formula  space group  case  theory  remark  result
FeCoNiGa  I4̄m2  Ni_Ga⁰, 32-atom cell, chemical potentials of the pure elements  PET-OMat-S (machine-learned potential)  -  formation energy E_f 0.72 eV
MnFe₂Ni₃  Amm2  -  PBEsol  without LO-TO splitting  highest optical phonon frequency at Γ 305 cm-1
GaAl₃N₃P  Amm2  V_P⁰, cell size N_atoms = 64  LDA  doubtful: the moment doesn't fit the electron count, so bands are partly filled on this k-mesh  calculated energy gap between occupied and unoccupied states 0.000 eV
Ag₂ZnSiO₄  Pc  Ni_Si, substitution level 1/4  r2SCAN  -  a-axis lattice constant 5.448 Å; unit-cell parameter b 5.492 Å; c-axis length 8.790 Å; mean distance between the dopant and its 4 nearest neighbours 1.822 Å; relative variation of the volume per atom 0.780 %
(110)-oriented LaSc₅Rh₄ surface  P4/mmm  9.1 Å thick  HSE06  -  workfunction 3.65 eV
(112̄0)-oriented KPbP surface  P6₃mc  6.2 Å thick  r2SCAN  -  E_surf 0.43 J/m^2
Pd₅Ag₂  C2/c  Pb_Ag, doped with 12.5% lead  r2SCAN  -  density of electronic states g(E) within roughly 0.4 eV on either side of the Fermi level 1.146 states/eV per atom
Hf₂MoPt  Fm3̄m  Ag_Pt, substitution level 1/8  LDA  -  density of electronic states g(E) within roughly 0.4 eV on either side of the Fermi level 0.476 states/eV per atom
Hf3Co2Au3  P-62m  (10-10) surface, 18.0 Å film  HSE06  doubtful: it includes the strain energy of another functional's geometry  E_surf 2.41 J/m^2
D019 Ti₃In  -  Zn_In, substitution level 1/6  r2SCAN  -  ΔE_sub 0.53 eV
ordered Mg₀.₂Cd₀.₈S₀.₆Se₀.₄  Cm  Bi_Cd (next to 4 Se), substitution level 1/12  rev-vdW-DF2  doubtful: the moment doesn't fit the electron count, so bands are partly filled on this k-mesh  total spin moment ms of the cell 0.877 μB; maximum local spin moment 0.267 μB
ordered Ga₀.₇₅Al₀.₂₅P₀.₅Sb₀.₅  P3m1  P_Al⁰, cell size N_atoms = 32  r2SCAN  -  density of electronic states g(E) within roughly 0.4 eV on either side of the Fermi level 0.180 states/eV per atom
(112̄0)-oriented RbIrPoO₆ surface  P312  5.5 Å thick  r²SCAN+rVV10  doubtful: it includes the strain energy of another functional's geometry  E_surf 0.50 J/m^2
Mo4S5Se2Te  -  Sb substituting for Se (site 2 of 2) in a sheet, 1 in 8  HSE06  doubtful  VBM depth below vacuum 5.54 eV
W₄MnCr₇Ge₂Si₂  Fmm2  -  MACE-MPA-0 (machine-learned potential)  -  formation energy -0.01 eV atom⁻¹
YIrO₅  C2/c  F_O (site 1 of 3), substitution level 1/20  SevenNet-l3i5 (machine-learned potential)  -  ΔE_sub -1.95 eV
ScIn₂Ga₄AlAs₈  Pm  -  mTASK  -  me* 0.09 mₑ
HfScMn4Al8  P4/mmm  -  MS1  -  total magnetic moment per atom 0.59 μB per atom
ordered Hf₀.₈Zr₀.₂Se₁.₆Te₀.₄  P3m1  Te_Se⁰ (site 3 of 8), 45-atom cell, chemical potentials of the pure elements  r²SCAN+D3(BJ)-ATM  -  formation energy E_f 0.85 eV
Al₆Ge₅  R3̄c  Mg_Al, substitution level 1/24  rev-vdW-DF2  doubtful: it includes the strain energy of another functional's geometry  ΔE_sub 0.23 eV
YInV₂O₈  I4̄m2  -  PBEsol  without LO-TO splitting  highest optical phonon frequency at Γ 920 cm-1
Co₂HfSi₂  I4/mmm  Li_Hf, substitution level 1/5  PET-OMAD-S (machine-learned potential)  -  ΔE_sub 2.22 eV
monoclinic V₆C₅  C2/m  v_C⁰ (site 2 of 3), 33-site supercell, μ_V at the V-rich limit  HSE06  doubtful: it includes the strain energy of another functional's geometry  formation energy E_f 0.11 eV
Sr₂CaI₆  C2/m  -  LDA  doubtful: it includes the strain energy of another functional's geometry  formation energy -2.02 eV atom⁻¹
NaHS (sodium hydrosulfide)  R3m  P_S, substitution level 1/12  vdW-DF-C09  -  total spin moment ms of the cell 1 μB; maximum local spin moment 0.639 μB
Nb₃Pd  -  (010) thin film, thickness ≈ 9 Å, indexed as {110} in the underlying cubic cell, Cr substituted for the outermost Nb  PBEsol  doubtful  total magnetic moment per atom 0.41 μB per atom
(110)-oriented Ba₄MgIn surface  P4/mmm  12.0 Å thick  r2SCAN  -  mean distance to the closest neighbouring atom 3.608 Å; geometric slab thickness excluding atomic radii 9.260 Å; minimum interatomic distance 3.586 Å
As2S5  C2/c  Sn substituting for As, 1 in 8  TASK  -  total spin moment ms of the cell 0.994 μB; maximum local spin moment 0.271 μB
ZrPtZnIn  -  (110) film, about 9 Å thick, with Sn for the outermost In  HSE06  -  calculated energy gap 0.00 eV
Ga₄NP₂As  Cm  C_N, substitution level 1/4  r²SCAN+D4  -  ΔE_sub 1.87 eV
Sn3PtS5Te3  Cm  Bi substituting for Sn (site 1 of 3), 1 in 6  r²SCAN+D3(BJ)  -  density of electronic states g(E) within roughly 0.4 eV on either side of the Fermi level 0.189 states/eV per atom
LaPd₄Zn₇Ga  Cm  dopants on nearby sites  r2SCAN  doubtful: the cell's symmetry or starting geometry may have kept it from a lower structure  pairwise interaction energy ΔE_int (positive = repulsive) -0.051 eV